CsCl-type MgAu was studied in DFT-PBEsol, where its average DOS within approximately ±0.4 eV of the Fermi level equals 0.278 states/eV per atom, its G_Hill equals 33.12 GPa, its E_Hill equals 88.91 GPa, its stiffness matrix element C11 equals 112.2 GPa, its stiffness matrix element C12 equals 84.81 GPa and its stiffness matrix element C44 equals 58.92 GPa.